nickel trialuminide [Pmmm, #47], biaxial ε_∥ = -1.6%, (001) plane by r²SCAN → V/N 13.6 Å^3/atom